* Li4Ca3Si2N6 (space group C2/m, #12), (111) face: r²SCAN+rVV10 surface formation energy 1.3 J m⁻²
* La2O3 (lanthanum oxide) (space group R-3c, #167), (10-10) face: r²SCAN+rVV10 surface formation energy 1.1 J m⁻²
* Al2GeO5 (space group P-1, #2), (21-4) face: r2SCAN meta-GGA surface formation energy 1.7 J m⁻²
* Zn5In4Ga4S17 (space group I-4), (101) surface: r²SCAN+rVV10 surface formation energy 0.7 J m⁻²
* Sr24MnNbW6N32 (space group P1, #1), (100) face, no spin: r2SCAN meta-GGA (remark: may be polar) surface formation energy 0.7 J m⁻²
* HgBe4Te5 (space group P-4m2), (201) surface: r²SCAN+rVV10 (remark: perhaps lowered by a distortion) surface formation energy 0.5 J m⁻²
* Nb6O (space group P4_2/mnm, #136), (201) face: r2SCAN meta-GGA surface formation energy 2.3 J m⁻²
* ZnO (zinc oxide) (space group Immm, #71), (100) face: r2SCAN meta-GGA surface formation energy 0.6 J m⁻²
* LuHf2O4N (space group Cmcm, #63), (110) face: r2SCAN meta-GGA surface formation energy 1.1 J m⁻²
* Ba3In2O6 (space group I4/mmm, #139), (100) face: r2SCAN meta-GGA surface formation energy 0.8 J m⁻²
* Li14Pt5B10C10 (space group R-3m, #166), (0001) face: r²SCAN+D4 surface formation energy 0.8 J m⁻²
* BeGaAlO4 (space group Imma, #74), (001) face: r2SCAN meta-GGA surface formation energy 1.4 J m⁻²
* NbV2O6 (space group P2_1, #4), (10-1) face: r2SCAN meta-GGA surface formation energy 1.1 J m⁻²
* CsNbWO5F2 (space group P2_1, #4), (001) face: r²SCAN+rVV10 (remark: may be polar) surface formation energy 1.2 J m⁻²
* Ga2GeTe2 (space group P-3m1, #164), (01-14) face: r²SCAN+rVV10 surface formation energy 0.7 J m⁻²
* ScHf4N5 (space group R-3m, #166), (10-17) face: r2SCAN meta-GGA surface formation energy 1.8 J m⁻²